{"compound": "ordered Sb2S1.5Te1.5", "system": "tin incorporated on the antimony sublattice (Sn_{Sb}) (next to 1 S) in a sheet, substituted fraction x = 1/8", "method": "PW91", "remark": "doubtful", "work function [eV]": 5.61}
{"compound": "(100) tetragonal TiAu3 surface", "space_group": "I4/mmm", "system": "film 8.5 angstroms in thickness", "method": "PBEsol", "work function [eV]": 4.74}
{"compound": "galena (lead monosulfide)", "space_group": "Fm-3m", "system": "(110)-oriented surface, film 6.4 angstroms in thickness", "method": "SCAN", "work function [eV]": 4.45, "lab value": "PbS (Fm-3m): work function 4.8 eV"}
{"compound": "tetragonal PaBr4 (protactinium(IV) bromide)", "space_group": "I41/amd", "system": "(101)-oriented surface, film 5.9 angstroms in thickness", "method": "PBEsol", "work function [eV]": 4.73}
{"compound": "ordered MoS0.25Se0.25Te1.5", "system": "neutral molybdenum vacancy (V_{Mo}) (next to 2 Mo, 1 S and 5 Te) in a sheet, periodic cell with 24 atoms", "method": "PBE", "work function [eV]": 4.75}
{"compound": "(110) tetragonal ordered Ta0.5Nb0.5C surface", "space_group": "P4/mmm", "system": "film 8.9 angstroms in thickness", "method": "PBE", "work function [eV]": 3.47}
{"compound": "(001) cubic MoSi surface", "space_group": "P213", "system": "film 9.7 angstroms in thickness", "method": "r2SCAN", "work function [eV]": 4.11}
{"compound": "(110) rock salt zirconium(III) nitride surface", "space_group": "Fm-3m", "system": "film 4.8 angstroms in thickness", "method": "PBEsol", "work function [eV]": 3.22, "lab value": "ZrN (Fm-3m): work function 3.9 eV"}
{"compound": "NiB", "space_group": "Cmcm", "system": "(001) surface, 7.4 Å film", "method": "PBE", "work function [eV]": 5.05}
{"compound": "nickeline (nickel monoarsenide)", "system": "(11-20)-oriented surface, film 5.4 angstroms in thickness", "method": "PBE", "work function [eV]": 4.83}
{"compound": "monoclinic VSnS4", "space_group": "C2/m", "system": "2D sheet, 1 ML", "method": "LDA", "work function [eV]": 6.07}
{"compound": "(001) orthorhombic CoNi2Si6 surface", "space_group": "Immm", "system": "film 17.1 angstroms in thickness", "method": "r2SCAN", "work function [eV]": 4.81}
{"compound": "(11-20) rhombohedral IrNi3 surface", "space_group": "R-3m", "system": "film 5.2 angstroms in thickness", "method": "r2SCAN+rVV10", "remark": "doubtful", "work function [eV]": 4.57}
{"compound": "(11-20) rhombohedral PbSiGe2 surface", "space_group": "R3m", "system": "film 6.3 angstroms in thickness", "method": "PBEsol", "work function [eV]": 4.20}
{"compound": "(11-20) rhombohedral nickel sulphide surface", "system": "film 18.8 angstroms in thickness", "method": "PBEsol", "work function [eV]": 5.24}
{"compound": "KIn2Ga2", "space_group": "I4/mmm", "system": "(100) surface, 9.2 Å film", "method": "PBE", "work function [eV]": 3.51}